First-principles data

Si6CSn5 (space group #8) | DFT (PBEsol) | density of states within about 0.4 eV of the Fermi level 0.389 states/eV per atom
NbTiCN (space group #123), substitutional Ta impurity at the Nb site, 1 in every 8 substituted | DFT (PBE) | density of states within about 0.4 eV of the Fermi level 0.380 states/eV per atom